Within DFT (r2SCAN), ordered LiTa0.5Nb0.5O3 (P4/m, #83) (remark: doubtful: it includes the strain energy of another functional's geometry) is found to have a formation enthalpy of -2.73 eV/atom.